Simulation summary

SiO2 on (001)-oriented Si, Si atom (bonded to 4 O at 1.60 to 1.63 Å; bonded to the added O; 3.1 Å into the amorphous SiO2 from the interface) at a Si dangling bond (backed by three O) with added OH (charge 0; 2.6 Å into the amorphous SiO2 from the interface) in a stack | r²SCAN ΔSCF on HSE06 geometries (remark: atoms' shifts narrowly missed their lab check; one small model of the interface; the frozen core made Si's shifts 12% too large in test molecules) | Si 2p core-level shift relative to the same atom in the defect-free structure: 0.52 eV